Computed values

PBE0-D3(BJ)/SMD//B3LYP-D4 with no outer waters run on aqueous conversion of [WO2(C2H4NO2)(C2H5NO2)(OH)] (distorted octahedral, singlet, ligand bound by 1 amine N and 2 carboxyl O, protonated at amine N) to [WO2(C2H4NO2)2] (octahedral, singlet, ligand bound by 2 amine N and 2 carboxyl O), balanced by liquid water; ligand, in any protonation state: glycinate (remark: not checked against measurements) finished: standard Gibbs energy change at 25 °C = 6.3 kJ/mol
ωB97X-D3(BJ) run on gaseous MoEt, name: ethylmolybdenum finished: zero-point energy = 1.725 eV, lowest harmonic wavenumber = 159 cm-1, highest harmonic wavenumber = 3107 cm-1
HSE06 hybrid DFT run on zinc-blende BP (space group No. 216), La substitutional on B (LaB), neutral, La relaxed off the site (remark: from a small supercell, whose images affect the defect strongly; rough, as an atom is too loosely held to be harmonic; the force constants are rough) finished: on-site force constant of La (softest direction) = 9.4 eV/Å², on-site force constant of La (intermediate direction) = 20.4 eV/Å², on-site force constant of La (stiffest direction) = 23.0 eV/Å²
HSE06 hybrid DFT run on GaP (gallium phosphide), As in an interstitial position (As_i), with the pure elements as reservoirs (remark: a lower state may be missing; not checked against measurements) finished: formation energy with Fermi level in mid gap = 4.37 eV, most stable charge with Fermi level in mid gap = 0.00 e, formation energy with Fermi level at valence band top (charge 0) = 4.37 eV, formation energy with Fermi level at valence band top (charge -1) = 5.72 eV
transition-state theory on rev-vdW-DF2//r2SCAN+rVV10 run on amorphous HfO2 with 6.7 OH per nm², reaction OH* + PhCOOH → C7H5O2* + H2O (PhCOOH = benzoic acid), 1.19 nm² cell, gas at 10 Pa (remark: this method missed its lab check on sticking probabilities; no saddle was found; one patch of a glass that a learned potential made; other bonds change too; the product can fall back, so it assumes a further step that takes 1 s; with estimated vibrations) finished: log10 of the net rate per site in s⁻¹, ignoring competing reactions (150 °C) = -0.9, log10 of the net rate per site in s⁻¹, ignoring competing reactions (250 °C) = -0.2, log10 of the net rate per site in s⁻¹, ignoring competing reactions (350 °C) = 0.1, log10 of the net rate per site in s⁻¹, ignoring competing reactions (450 °C) = 0.3
ωB97M-V//ωB97X-D3(BJ) run on gas-phase reaction NH3 + Si(OH)3(Si(OH)3) → SiH(OH)3 + Si(OH)3(NH2), second reactant: a molecular model of an oxygen vacancy, which is an Si-Si bond; surface modeled: silica (remark: another of the model's groups binds in the highest saddle, which may lie too low) finished: Eckart tunneling factor at the highest transition state (100 °C) = 1, Eckart tunneling factor at the highest transition state (200 °C) = 1, Eckart tunneling factor at the highest transition state (300 °C) = 1, Eckart tunneling factor at the highest transition state (400 °C) = 1
r2SCAN + Landauer transport run on C atom in an interstitial site of the asymmetric 22° (10 -9 -1 7)/(5 -11 6 7) GB in hcp Ru, site ranked 85 of 101 from the most stable by a learned potential, 0.84 solute atoms per nm² (remark: this method missed its lab check on pure metals' clean boundaries) finished: specific resistance added to the clean boundary's = 0.047 fΩ m², specific resistance = 0.709 fΩ m², mean electron reflection probability (incident from the (10 -9 -1 7) grain) = 52.4 %, mean electron reflection probability (incident from the (5 -11 6 7) grain) = 53.5 %, Landauer conductance per area = 0.7473 ×10¹⁵ S/m²
r2SCAN+rVV10 run on AlMe2Cl adsorbed on hydroxylated bixbyite In2O3(111), with 3.4 bridging OH per nm², coverage 0.56 per nm², intact (remark: at best metastable, as a reacted form is lower in r2SCAN+rVV10) finished: shortest bond from adsorbate Cl to surface In = 2.69 Å, shortest bond from adsorbate Al to surface O = 1.81 Å, largest change in Al-Cl bond length on adsorption = 0.200 Å, largest change in Al-C bond length on adsorption = 0.034 Å
r2SCAN+rVV10 run on hydroxylated (-111) surface of monoclinic ZrO2, bearing 4.5 bridging OH groups per square nanometre, reaction O-H* + ZrCp(NMe2)3 → O-Zr(NMe2)3* + CpH (first ligand exchange), 1.33 nm² cell (remark: a more strongly bound state lies off this path) finished: zero-point correction to the adsorption energy before reaction = 0.02 eV
LAK ΔSCF on r2SCAN geometries run on TiN(111)/orthorhombic Hf0.5Zr0.5O2/TiN(111) stack with 5.6 additional O atoms per nm², Hf atom (bonded to 6 O at 2.07 to 2.45 Å and 1 C at 2.12 Å; bonded to the added C; 2.8 Å into the orthorhombic Hf0.5Zr0.5O2 from the electrode's outer plane that the polarization points towards) at interstitial C (1.4 Å outside the electrode's outer plane that the polarization points towards) in a stack (remark: atoms' shifts narrowly missed their lab check; one small model of the interface; the oxide has a head-to-head domain wall; includes a wider rearrangement of the stack; without the defect, a final state screened by an electron from the metal, up to 1 eV under the poorly screened one; a final state screened by an electron from the metal, up to 1 eV under the poorly screened one; the frozen core made Hf's shifts 21% too large in test molecules) finished: core-level Hf 4f binding-energy shift (relative to the same atom without the defect) = -0.82 eV
ωB97M-V//ωB97X-D3(BJ) run on reaction AsH2(SH)(g) + e⁻ → AsH2(g) + SH⁻(g) (remark: not checked against measurements) finished: thermochemical threshold energy at 0 K = 0.28 eV
a collision-limit estimate on ωB97M-V//PBE0-D3(BJ) run on gas-phase reaction RhCl(PF3)2 → Rh(PF3)2 + Cl (remark: not checked against measurements) finished: log10 of an upper bound on the high-pressure rate constant in s⁻¹ (200 °C) = -21.9, log10 of an upper bound on the high-pressure rate constant in s⁻¹ (300 °C) = -15.0, log10 of an upper bound on the high-pressure rate constant in s⁻¹ (400 °C) = -10.2